Simulation summary

compound & space group & system & functional & result \\
\hline
ZnAuSb & P63mc & - & PBEsol & atomic volume 21.3 Å³/atom \\
ordered Zr$_{0.5}$Ti$_{1.5}$B & P1 & P1 order with 41% unlike pairs & PET-OMat-S (machine-learned potential) & E$_{form}$ -0.48 eV/atom \\